- excess La atom in non-crystalline GeO2, defect charge +1, ensemble average over cells: r2SCAN+rVV10 on r2SCAN geometries (remark: not checked against measurements; a learned potential made the glass; a lower path may be missing; charge or spin leaves the guest in some cells) migration barrier over 10 Å from the lowest-energy site 3.16 eV
- one extra Mo atom in a BPSG network with three B and two P to every 14 Si, defect charge 0, ensemble average over cells: r2SCAN (remark: not checked against measurements; the glass is a bond-switching model; a lower path may be missing; an electronic state is unsure) migration barrier over 10 Å from the lowest-energy site 4.29 eV
- excess W atom in non-crystalline Al3O3N, defect charge +3, ensemble average over cells: r2SCAN+rVV10 on r2SCAN geometries (remark: not checked against measurements; a learned potential made the glass; an electronic state is unsure) migration barrier over 10 Å from the lowest-energy site 5.16 eV
- an extra K atom in amorphous Ga2O3, charge +1, mean over cells: HSE06 on r2SCAN geometries (remark: not checked against measurements; a learned potential made the glass; a lower path may be missing) migration barrier over 10 Å from the lowest-energy site 3.25 eV
- a-SiOₓ, x = 1.5, with a single W interstitial, defect charge 0, ensemble average over cells: PBEsol on r2SCAN geometries (remark: not checked against measurements; the glass is a bond-switching model) migration barrier over 10 Å from the lowest-energy site 3.53 eV
- interstitial Co in densified vitreous SiO2, defect charge +1, ensemble average over cells: r2SCAN+rVV10 on r2SCAN geometries (remark: not checked against measurements; the glass is a bond-switching model) migration barrier over 10 Å from the lowest-energy site 0.72 eV
- an extra Rh atom in borosilicate glass with four B to 15 Si, charge 0, mean over cells: r2SCAN+rVV10 on r2SCAN geometries (remark: not checked against measurements; the glass is a bond-switching model) migration barrier over 10 Å from the lowest-energy site 1.08 eV
- excess Ti atom in non-crystalline HfAl2O5, defect charge 0, ensemble average over cells: HSE06 on r2SCAN geometries (remark: not checked against measurements; a learned potential made the glass; an electronic state is unsure; a lower path may be missing; charge or spin leaves the guest in some cells) migration barrier over 10 Å from the lowest-energy site 3.07 eV